formula & system & method & remark & result \\
\hline
W (110), bare & reaction [C2H3O2]* + Hf(NMe2)4 → NMe2* + [C2H3O2]Hf(NMe2)3* (Hf(NMe2)4 = tetrakis(dimethylamido)hafnium) at a full inhibitor layer of acetic acid (bound by AcOH → C2H3O2* + ½ H2; 7.4 per nm²), A = 1.48 nm², P = 10 Pa & transition-state theory on optB88-vdW//r²SCAN+rVV10 & not checked against measurements; from a constrained structure, not a true saddle; the final products' energy is unknown; with estimated vibrations & log10(net TOF / s⁻¹) at 150 °C, without competing reactions -87.4; log10(net TOF / s⁻¹) at 250 °C, without competing reactions -72.0; log10(net TOF / s⁻¹) at 350 °C, without competing reactions -61.5 \\
amorphous InGaZnO4 with 6.9 OH/nm² & reaction O-H* + MoO2Cl2 → O-MoOCl2(OH)*, A = 1.16 nm², P = 10 Pa & transition-state theory on rev-vdW-DF2//r²SCAN+rVV10 & this method missed its lab check on sticking probabilities; a lower path may exist; one patch of a glass that a learned potential made; the adsorbed molecule has a nearly broken bond; the product can fall back, so it assumes a further step that takes 1 s; the slab has a lower form; with estimated vibrations & log10(net TOF / s⁻¹) at 150 °C, without competing reactions -1.4; log10(net TOF / s⁻¹) at 250 °C, without competing reactions -1.5; log10(net TOF / s⁻¹) at 350 °C, without competing reactions -3.3; log10(net TOF / s⁻¹) at 450 °C, without competing reactions -4.6 \\
monoclinic ZrO2(-111), hydroxylated (4.5 bridging OH per nm²) & reaction [C5H13O2Si]* + Ru(tmm)(CO)3 → [C5H13O2Si]Ru(tmm)(CO)2* + CO (Ru(tmm)(CO)3 = tricarbonyl(trimethylenemethane)ruthenium) at a full inhibitor layer of trimethoxy(propyl)silane (bound by Si(nPr)(OMe)3 + H* → SiC5H13O2* + CH4O; 2.3 per nm²), less one molecule per cell,, A = 1.33 nm², P = 10 Pa & transition-state theory on optB88-vdW//r²SCAN+rVV10 & not checked against measurements; from a constrained structure, not a true saddle; the final products' energy is unknown; with estimated vibrations & log10(net TOF / s⁻¹) at 150 °C, without competing reactions -30.4; log10(net TOF / s⁻¹) at 250 °C, without competing reactions -23.3; log10(net TOF / s⁻¹) at 350 °C, without competing reactions -19.5 \\
bare Ru(0001) & reaction [C4H9S]* + Ru(chd)(CO)3 → [C4H9S]Ru(chd)(CO)2* + CO (Ru(chd)(CO)3 = tricarbonyl(1,3-cyclohexadiene)ruthenium) at a full inhibitor layer of butanethiol (bound by BuSH → C4H9S* + ½ H2; 5.7 per nm²), less one molecule per cell,, 1.57 nm² cell, gas at 10 Pa & transition-state theory on optB88-vdW//r²SCAN+rVV10 & not checked against measurements; from a constrained structure, not a true saddle; the final products' energy is unknown; the top may be a constrained point on the way into the layer; with estimated vibrations & log10(net TOF / s⁻¹) at 150 °C, without competing reactions -39.7; log10(net TOF / s⁻¹) at 250 °C, without competing reactions -32.5; log10(net TOF / s⁻¹) at 350 °C, without competing reactions -27.6 \\
amorphous Al2O3 with 7.2 OH/nm² & reaction Ru(dmbd)(CO)3 → Ru(dmbd)(CO)2* + CO (Ru(dmbd)(CO)3 = tricarbonyl(2,3-dimethylbutadiene)ruthenium), A = 1.11 nm², P = 10 Pa & transition-state theory on optB88-vdW//r²SCAN+rVV10 & r2SCAN+rVV10 missed its lab check on sticking probabilities; one patch of a glass that a learned potential made; the slab has a lower form & log10(net TOF / s⁻¹) at 150 °C, without competing reactions -7.0; log10(net TOF / s⁻¹) at 250 °C, without competing reactions -6.0; log10(net TOF / s⁻¹) at 350 °C, without competing reactions -5.2; log10(net TOF / s⁻¹) at 450 °C, without competing reactions -4.7 \\
bare TiN(100) & reaction MoO2Cl2 → MoO2Cl* + Cl* at a full inhibitor layer of 1,2,4-triazole (bound by triazole → C2H2N3* + ½ H2; 5.6 per nm²), less one molecule per cell,, 1.78 nm² cell, gas at 10 Pa & transition-state theory on optB88-vdW//r²SCAN+rVV10 & not checked against measurements; its electronic state is in doubt; the product can fall back, so it assumes a further step that takes 1 s; with estimated vibrations & log10(net TOF / s⁻¹) at 250 °C, without competing reactions 1.6; log10(net TOF / s⁻¹) at 400 °C, without competing reactions -1.6; log10(net TOF / s⁻¹) at 550 °C, without competing reactions -3.9 \\
amorphous SiO2 with 4.1 OH/nm² & reaction O-H* + APTES → O-Si(OEt)2(C3H8N)* + EtOH (APTES = (3-aminopropyl)triethoxysilane), A = 1.45 nm², P = 10 Pa & transition-state theory on optB88-vdW//r²SCAN+rVV10 & r2SCAN+rVV10 missed its lab check on sticking probabilities; a lower path may exist; one patch of a glass that a learned potential made; the slab has a lower form; with estimated vibrations & log10(net TOF / s⁻¹) at 150 °C, without competing reactions -2.0; log10(net TOF / s⁻¹) at 250 °C, without competing reactions 0.8; log10(net TOF / s⁻¹) at 350 °C, without competing reactions 0.9; log10(net TOF / s⁻¹) at 450 °C, without competing reactions 0.1 \\
a-Si3N4 with an areal density of 4.3 per nm² for NH2 and 4.3 per nm² for NH & reaction N-H* + MoCp2H2 → N-MoH2(C5H5)* + CpH (MoCp2H2 = bis(cyclopentadienyl)dihydridomolybdenum) at a full inhibitor layer of acetylacetone (enol) (bound by Hacac + NH2* → C5H7O2* + NH3; 3.4 per nm²), less one molecule per cell,, A = 1.16 nm², P = 10 Pa & transition-state theory on r²SCAN+rVV10 & not checked against measurements; a spectator ligand has slipped on or left its metal; its edge-sharing tetrahedra may be unusually reactive; one patch of a glass that a learned potential made; the slab has a lower form; with estimated vibrations & log10(net TOF / s⁻¹) at 150 °C, without competing reactions -32.3; log10(net TOF / s⁻¹) at 250 °C, without competing reactions -26.4; log10(net TOF / s⁻¹) at 350 °C, without competing reactions -22.4 \\